Relaxed structures from a DFT study of N on O's site at the perfect basal screw dislocation in ZnO (P63mc)

They can include metastable forms and reference structures, such as a clean host or a free molecule. Learned potentials proposed many of the starting structures, and made any amorphous part.

The defect in the dipole's cell (NO287Zn288, charge +1, net moment 1.8 μB), relaxed in r2SCAN:
576
Lattice="16.8602 -15.5683 1.6174 16.7856 15.5684 -1.618 0 0 12.941" pbc="T T T"
O 23.581 7.446 -0.67
Zn 10.486 8.089 -0.656
O 12.35 7.474 -0.469
Zn 21.725 8.097 -0.478
O 21.722 10.076 -0.467
Zn 12.35 10.695 -0.484
O 21.722 4.887 -0.373
Zn 12.361 5.498 -0.397
O 17.97 7.485 -0.384
Zn 16.101 8.102 -0.381
O 16.1 10.078 -0.388
Zn 17.97 10.7 -0.38
O 16.108 4.884 -0.301
Zn 17.974 5.511 -0.296
O 17.962 12.676 -0.303
Zn 16.093 13.293 -0.299
O 12.34 2.28 -0.184
Zn 21.711 2.919 -0.196
O 17.965 2.29 -0.128
Zn 16.098 2.912 -0.125
O 16.14 -0.301 0.132
Zn 18.005 0.323 0.127
O 21.764 -0.298 0.19
Zn 12.384 0.319 0.195
O 3.93 2.287 0.207
Zn 30.11 2.908 0.187
O 18.001 -2.893 0.306
Zn 16.13 -2.274 0.299
Zn 23.609 0.341 0.332
O 12.387 -2.905 0.383
Zn 21.746 -2.274 0.399
O 10.539 -0.301 0.413
N 26.309 2.195 0.384
Zn 7.713 2.866 0.459
O 23.61 -2.881 0.611
Zn 10.53 -2.265 0.582
O 7.714 4.845 0.587
Zn 26.372 5.479 0.621
O 10.527 -5.502 0.68
Zn 23.616 -4.862 0.653
O 27.349 -5.498 0.937
Zn 24.515 8.094 0.946
Zn 6.797 -4.857 0.968
O 6.79 -2.878 1.011
Zn 27.342 -2.252 1.022
O 24.546 4.809 1.045
Zn 9.549 5.476 1.005
O 9.545 7.457 0.963
O 20.776 7.486 1.138
Zn 13.292 8.098 1.148
O 13.293 10.075 1.13
O 29.195 -2.895 1.229
Zn 4.927 -2.272 1.225
O 27.341 -0.271 1.173
Zn 24.543 2.823 1.22
O 13.304 4.878 1.22
Zn 20.778 5.514 1.242
O 15.16 7.481 1.236
Zn 18.909 8.106 1.234
O 18.909 10.082 1.236
Zn 15.16 10.696 1.23
Zn 20.78 10.698 1.151
Zn 6.781 0.353 1.29
O 9.488 2.248 1.253
O 18.913 4.89 1.322
Zn 15.169 5.505 1.316
O 15.15 12.673 1.316
Zn 18.904 13.295 1.316
O 4.936 -0.297 1.433
Zn 29.195 0.329 1.414
O 20.762 2.287 1.42
Zn 13.289 2.909 1.435
O 32.956 -0.302 1.484
Zn 1.179 0.322 1.493
O 15.155 2.289 1.492
Zn 18.901 2.918 1.489
O 15.186 -13.284 1.747
O 18.951 -0.299 1.748
Zn 15.195 0.32 1.747
Zn 18.932 -12.653 1.752
O 13.334 -0.305 1.817
Zn 20.813 0.335 1.8
O 29.138 2.29 1.803
Zn 4.877 2.917 1.827
O 18.944 -10.679 1.918
Zn 15.203 -10.064 1.921
O 15.194 -2.897 1.918
Zn 18.938 -2.272 1.922
O 13.337 -10.694 2.018
Zn 20.81 -10.057 2.002
O 15.196 -8.09 2
Zn 18.941 -7.464 2.005
O 18.944 -5.488 2.001
Zn 15.197 -4.871 2.005
O 20.806 -2.894 2.018
Zn 13.325 -2.275 1.999
O 24.605 -0.278 2.001
Zn 9.549 0.334 2.02
Zn 27.286 2.947 1.984
O 20.809 -8.082 2.102
Zn 13.328 -7.47 2.084
O 13.332 -5.497 2.1
Zn 20.812 -4.873 2.087
O 6.708 2.255 2.05
O 9.574 -2.89 2.204
Zn 24.558 -2.25 2.225
Zn 6.761 5.476 2.208
O 9.583 -8.117 2.275
Zn 24.552 -7.477 2.295
O 24.557 -5.494 2.272
Zn 9.587 -4.865 2.295
O 27.335 4.888 2.251
O 7.734 -5.497 2.585
Zn 26.41 -4.862 2.556
O 26.397 -2.881 2.636
Zn 7.743 -2.247 2.635
O 10.507 4.859 2.622
O 23.579 7.45 2.56
Zn 10.485 8.09 2.579
Zn 23.589 5.471 2.652
O 3.984 -2.893 2.839
Zn 30.144 -2.274 2.849
Zn 26.359 0.352 2.827
O 23.521 2.249 2.84
Zn 12.361 5.499 2.837
O 12.35 7.476 2.765
Zn 21.723 8.099 2.756
O 16.1 10.079 2.845
O 21.721 10.077 2.768
Zn 12.353 10.689 2.751
O 7.792 -0.274 2.866
Zn 10.485 2.896 2.871
O 16.107 4.884 2.933
O 21.718 4.889 2.86
Zn 17.973 5.511 2.939
O 17.969 7.486 2.85
Zn 16.1 8.102 2.853
Zn 17.97 10.7 2.854
O 17.961 12.676 2.931
Zn 16.093 13.293 2.935
O 30.144 -0.301 3.022
Zn 21.691 2.92 3.043
O 2.124 -0.299 3.107
Zn 3.988 0.335 3.058
Zn 32.011 0.318 3.102
O 12.34 2.28 3.05
O 17.962 2.29 3.107
Zn 16.095 2.912 3.11
O 17.993 -13.28 3.368
Zn 16.13 -12.657 3.363
O 16.139 -0.301 3.367
O 21.754 -0.303 3.428
Zn 12.384 0.319 3.43
Zn 18.005 0.323 3.362
O 3.93 2.288 3.442
Zn 30.103 2.912 3.419
O 16.139 -10.686 3.539
Zn 18.006 -10.059 3.535
O 18.001 -2.893 3.541
Zn 16.13 -2.273 3.534
O 21.752 -10.678 3.619
Zn 12.408 -10.057 3.637
O 18.003 -8.084 3.623
Zn 16.133 -7.466 3.618
O 16.136 -5.491 3.623
Zn 18.004 -4.869 3.618
O 12.387 -2.906 3.618
Zn 21.744 -2.277 3.635
O 10.539 -0.301 3.648
Zn 23.594 0.346 3.58
O 26.314 2.259 3.616
O 12.39 -8.087 3.705
Zn 21.755 -7.471 3.718
O 21.756 -5.491 3.706
Zn 12.389 -4.879 3.717
Zn 7.714 2.865 3.694
O 23.61 -2.881 3.847
Zn 10.53 -2.266 3.818
O 7.714 4.844 3.822
O 23.613 -8.11 3.912
Zn 10.522 -7.477 3.895
O 10.527 -5.5 3.914
Zn 23.617 -4.862 3.889
Zn 26.368 5.49 3.87
O 27.349 -5.497 4.17
Zn 6.796 -4.855 4.203
O 6.789 -2.876 4.245
Zn 9.549 5.475 4.239
O 9.545 7.456 4.197
Zn 24.512 8.095 4.181
Zn 27.351 -2.265 4.264
O 24.538 4.845 4.279
O 27.356 -0.299 4.421
Zn 24.539 2.869 4.422
O 20.775 7.488 4.373
Zn 13.293 8.094 4.383
O 13.295 10.07 4.365
Zn 20.779 10.699 4.385
O 29.207 -2.904 4.464
Zn 4.926 -2.271 4.459
Zn 6.781 0.353 4.525
O 9.488 2.248 4.488
O 13.303 4.878 4.455
Zn 20.777 5.515 4.477
O 15.162 7.48 4.471
Zn 18.908 8.106 4.469
O 18.908 10.082 4.471
Zn 15.162 10.694 4.465
O 18.911 4.891 4.557
Zn 15.169 5.504 4.551
O 15.156 12.669 4.551
Zn 18.903 13.295 4.551
O 4.936 -0.297 4.668
O 32.956 -0.302 4.715
Zn 1.179 0.321 4.727
Zn 29.202 0.319 4.651
O 15.154 2.289 4.728
O 20.752 2.285 4.661
Zn 13.288 2.909 4.67
Zn 18.893 2.919 4.726
O 15.18 -13.282 4.976
Zn 18.932 -12.652 4.986
O 18.946 -0.301 4.984
Zn 15.194 0.319 4.982
Zn 20.807 0.334 5.037
O 29.161 2.277 5.038
O 13.333 -0.305 5.052
Zn 4.877 2.916 5.062
O 18.944 -10.679 5.152
Zn 15.205 -10.063 5.158
Zn 20.811 -10.058 5.236
O 15.197 -8.089 5.236
Zn 18.941 -7.465 5.24
O 18.944 -5.488 5.237
Zn 15.197 -4.871 5.24
O 15.194 -2.897 5.153
Zn 13.324 -2.276 5.234
Zn 18.937 -2.274 5.158
O 24.613 -0.278 5.229
Zn 27.311 2.903 5.229
O 13.339 -10.691 5.254
O 20.809 -8.083 5.336
Zn 13.329 -7.467 5.325
O 13.332 -5.494 5.337
Zn 20.812 -4.874 5.323
O 20.804 -2.896 5.255
Zn 9.549 0.334 5.255
O 6.708 2.255 5.285
O 9.574 -2.889 5.439
Zn 6.761 5.474 5.443
O 9.581 -8.103 5.514
Zn 24.552 -7.481 5.53
O 24.556 -5.499 5.506
Zn 9.586 -4.866 5.53
Zn 24.563 -2.252 5.458
O 27.331 4.861 5.478
O 7.732 -5.494 5.82
Zn 26.409 -4.871 5.792
O 23.576 7.46 5.798
Zn 10.486 8.085 5.814
O 26.396 -2.893 5.875
Zn 7.743 -2.247 5.87
O 10.506 4.858 5.858
Zn 23.584 5.482 5.892
O 12.352 7.473 6.001
Zn 21.719 8.103 5.992
O 21.72 10.081 6.003
Zn 12.354 10.683 5.986
O 3.984 -2.891 6.074
Zn 30.148 -2.281 6.084
O 7.791 -0.274 6.101
Zn 26.372 0.336 6.056
O 23.53 2.251 6.056
Zn 10.485 2.895 6.107
O 21.716 4.889 6.095
Zn 12.362 5.496 6.073
O 17.97 7.486 6.086
Zn 16.101 8.101 6.089
O 16.101 10.077 6.081
Zn 17.971 10.7 6.09
O 16.107 4.884 6.169
Zn 17.973 5.511 6.176
O 17.964 12.675 6.167
Zn 16.095 13.291 6.171
O 2.123 -0.299 6.342
O 30.154 -0.309 6.26
Zn 3.988 0.335 6.293
Zn 32.017 0.316 6.337
O 12.34 2.28 6.286
O 17.96 2.29 6.345
Zn 16.093 2.912 6.347
Zn 21.698 2.919 6.273
O 17.992 -13.28 6.601
Zn 16.128 -12.658 6.594
O 16.136 -0.301 6.603
Zn 18.002 0.323 6.598
O 21.759 -0.302 6.66
Zn 12.384 0.318 6.666
O 3.93 2.287 6.677
Zn 30.114 2.91 6.65
O 16.14 -10.687 6.775
Zn 18.006 -10.059 6.77
O 17.999 -2.894 6.776
Zn 16.128 -2.274 6.77
Zn 23.601 0.351 6.803
O 26.311 2.242 6.842
O 21.751 -10.679 6.854
Zn 12.399 -10.065 6.872
O 12.388 -8.092 6.941
O 18.003 -8.085 6.859
Zn 16.134 -7.465 6.854
O 16.136 -5.491 6.859
O 21.756 -5.493 6.941
Zn 18.004 -4.869 6.853
O 12.388 -2.904 6.854
Zn 21.746 -2.276 6.869
O 10.539 -0.301 6.883
Zn 7.713 2.865 6.93
Zn 21.755 -7.473 6.954
Zn 12.39 -4.876 6.954
O 23.612 -8.113 7.147
Zn 10.523 -7.472 7.134
Zn 23.616 -4.863 7.123
O 23.61 -2.883 7.079
Zn 10.53 -2.266 7.053
O 7.713 4.844 7.058
Zn 26.371 5.481 7.095
O 10.528 -5.496 7.151
O 27.351 -5.504 7.406
Zn 6.796 -4.855 7.439
O 9.545 7.455 7.433
Zn 24.515 8.095 7.417
O 6.789 -2.876 7.481
Zn 27.353 -2.273 7.497
O 24.538 4.843 7.512
Zn 9.549 5.473 7.475
Zn 24.539 2.867 7.641
O 20.775 7.487 7.61
Zn 13.294 8.092 7.619
O 13.296 10.068 7.602
Zn 20.778 10.7 7.622
O 29.21 -2.91 7.699
Zn 4.926 -2.272 7.695
O 27.365 -0.308 7.658
O 9.488 2.248 7.724
O 13.304 4.878 7.692
Zn 20.777 5.514 7.713
O 15.163 7.479 7.707
Zn 18.908 8.106 7.705
O 18.908 10.082 7.707
Zn 15.163 10.692 7.701
Zn 6.78 0.352 7.761
O 18.912 4.89 7.793
Zn 15.17 5.503 7.788
O 15.158 12.668 7.787
Zn 18.903 13.295 7.788
O 4.935 -0.297 7.904
Zn 29.209 0.314 7.883
O 20.757 2.286 7.894
Zn 13.289 2.909 7.906
O 32.959 -0.304 7.953
Zn 1.182 0.321 7.963
O 15.155 2.289 7.965
Zn 18.898 2.918 7.961
O 15.191 -13.284 8.213
Zn 18.932 -12.653 8.22
O 18.946 -0.301 8.218
Zn 15.194 0.319 8.219
O 13.333 -0.305 8.288
Zn 20.807 0.334 8.268
O 29.165 2.273 8.267
Zn 4.876 2.916 8.298
O 18.944 -10.68 8.388
Zn 15.205 -10.063 8.392
O 15.194 -2.897 8.39
Zn 18.937 -2.274 8.392
O 13.34 -10.693 8.488
Zn 20.811 -10.059 8.472
O 15.197 -8.089 8.472
Zn 18.941 -7.465 8.476
O 18.943 -5.489 8.472
Zn 15.197 -4.872 8.476
O 20.804 -2.896 8.488
Zn 13.324 -2.276 8.47
O 24.615 -0.281 8.456
Zn 9.549 0.334 8.491
O 6.708 2.254 8.521
Zn 27.314 2.899 8.453
O 20.809 -8.084 8.572
Zn 13.329 -7.47 8.559
O 13.332 -5.497 8.573
Zn 20.811 -4.875 8.557
O 9.582 -8.11 8.748
O 24.555 -5.503 8.739
O 9.574 -2.889 8.675
Zn 24.563 -2.255 8.689
O 27.332 4.856 8.707
Zn 6.761 5.475 8.679
Zn 24.552 -7.484 8.764
Zn 9.587 -4.865 8.767
Zn 26.409 -4.877 9.025
O 23.578 7.458 9.034
Zn 10.486 8.086 9.05
O 7.733 -5.495 9.056
O 26.395 -2.899 9.108
Zn 7.742 -2.248 9.106
O 10.506 4.858 9.094
Zn 23.587 5.48 9.126
O 12.352 7.474 9.237
Zn 21.722 8.101 9.228
O 21.72 10.079 9.239
Zn 12.355 10.683 9.221
O 3.984 -2.891 9.31
Zn 30.15 -2.284 9.319
O 7.791 -0.274 9.337
Zn 26.374 0.336 9.278
O 23.538 2.249 9.288
Zn 10.484 2.896 9.342
O 21.719 4.888 9.33
Zn 12.362 5.497 9.309
O 17.97 7.485 9.322
Zn 16.101 8.101 9.325
O 16.1 10.077 9.319
Zn 17.97 10.699 9.326
O 16.108 4.884 9.405
Zn 17.975 5.51 9.412
O 17.962 12.676 9.404
Zn 16.093 13.291 9.408
O 30.157 -0.313 9.496
Zn 3.988 0.335 9.53
O 12.339 2.28 9.522
Zn 21.705 2.918 9.506
O 2.123 -0.299 9.579
Zn 32.019 0.315 9.573
O 17.965 2.29 9.582
Zn 16.098 2.912 9.583
O 17.997 -13.281 9.837
Zn 16.134 -12.658 9.829
O 16.139 -0.301 9.839
Zn 18.004 0.323 9.834
O 21.755 -0.303 9.892
Zn 12.383 0.319 9.902
O 3.931 2.287 9.913
Zn 30.12 2.909 9.875
O 16.14 -10.687 10.01
Zn 18.007 -10.059 10.006
O 18.001 -2.893 10.012
Zn 16.129 -2.274 10.006
Zn 23.596 0.346 10.026
O 21.751 -10.679 10.09
Zn 12.399 -10.068 10.104
O 18.003 -8.085 10.095
Zn 16.134 -7.466 10.089
O 16.136 -5.491 10.095
Zn 18.004 -4.869 10.089
O 12.387 -2.907 10.09
Zn 21.745 -2.278 10.102
O 10.539 -0.301 10.119
O 26.327 2.242 10.07
O 12.388 -8.095 10.176
Zn 21.754 -7.473 10.189
O 21.754 -5.494 10.176
Zn 12.389 -4.88 10.189
Zn 7.713 2.865 10.165
O 23.607 -2.888 10.308
Zn 10.53 -2.266 10.289
O 7.714 4.845 10.293
Zn 26.377 5.465 10.329
O 23.612 -8.111 10.384
Zn 10.521 -7.48 10.369
O 10.527 -5.503 10.387
Zn 23.616 -4.868 10.355
O 27.35 -5.501 10.643
Zn 6.797 -4.858 10.676
O 6.789 -2.878 10.718
Zn 27.353 -2.284 10.726
O 24.54 4.838 10.747
Zn 9.549 5.475 10.711
O 9.545 7.457 10.669
Zn 24.518 8.087 10.654
O 20.777 7.486 10.845
O 13.293 10.073 10.841
O 29.211 -2.91 10.935
Zn 4.927 -2.272 10.931
O 27.362 -0.319 10.884
Zn 24.551 2.864 10.868
O 13.304 4.878 10.927
Zn 20.782 5.513 10.948
O 15.161 7.48 10.942
Zn 13.293 8.095 10.856
Zn 18.91 8.105 10.94
O 18.909 10.082 10.943
Zn 15.161 10.694 10.937
Zn 20.779 10.698 10.858
Zn 6.78 0.353 10.996
O 9.487 2.248 10.959
O 18.916 4.889 11.029
Zn 15.169 5.505 11.022
O 15.152 12.67 11.023
Zn 18.903 13.295 11.023
O 4.936 -0.297 11.139
Zn 29.209 0.306 11.116
O 20.769 2.286 11.132
Zn 13.289 2.909 11.141
O 32.956 -0.304 11.191
Zn 1.18 0.321 11.2
O 15.155 2.288 11.199
Zn 18.905 2.917 11.196
O 15.195 -13.285 11.447
Zn 18.932 -12.653 11.458
O 13.334 -0.305 11.523
O 18.951 -0.3 11.454
Zn 15.195 0.32 11.454
Zn 20.813 0.332 11.505
O 29.188 2.268 11.496
Zn 4.876 2.916 11.533
O 18.944 -10.68 11.624
Zn 15.204 -10.064 11.628
O 15.194 -2.898 11.625
Zn 18.938 -2.273 11.628
O 13.338 -10.695 11.723
Zn 20.81 -10.058 11.708
O 15.196 -8.091 11.707
Zn 18.941 -7.464 11.711
O 18.944 -5.488 11.708
Zn 15.196 -4.873 11.711
O 20.807 -2.894 11.725
Zn 13.325 -2.276 11.704
O 24.593 -0.295 11.681
Zn 9.549 0.335 11.726
Zn 27.338 2.852 11.715
O 20.809 -8.083 11.808
Zn 13.327 -7.474 11.795
O 13.331 -5.501 11.809
Zn 20.812 -4.872 11.793
O 6.708 2.254 11.756
O 9.574 -2.89 11.91
Zn 24.556 -2.267 11.921
O 27.327 4.824 11.946
Zn 6.761 5.477 11.914
O 9.585 -8.124 11.985
Zn 24.552 -7.48 12
O 24.555 -5.497 11.976
Zn 9.586 -4.866 12.001
O 7.734 -5.502 12.292
Zn 26.409 -4.871 12.263
O 26.394 -2.89 12.345
Zn 7.743 -2.247 12.341
O 10.506 4.859 12.329
Zn 23.594 5.466 12.367
O 3.984 -2.892 12.546
Zn 26.348 0.334 12.472
O 23.551 2.258 12.533
Zn 30.146 -2.278 12.557
O 7.791 -0.274 12.572
Zn 10.484 2.896 12.577
O 30.147 -0.306 12.739
O 2.123 -0.299 12.814
Zn 3.988 0.335 12.764
Zn 32.013 0.316 12.81
O 17.994 -13.28 13.074
Zn 16.129 -12.659 13.069
O 16.139 -10.688 13.246
Zn 18.006 -10.06 13.241
O 21.752 -10.678 13.325
Zn 12.394 -10.078 13.34
O 18.003 -8.085 13.329
Zn 16.134 -7.466 13.324
O 16.137 -5.491 13.33
Zn 18.004 -4.868 13.324
O 12.385 -8.105 13.411
Zn 21.755 -7.471 13.424
O 21.756 -5.491 13.412
Zn 12.389 -4.877 13.423
O 23.613 -8.109 13.619
Zn 10.522 -7.477 13.6
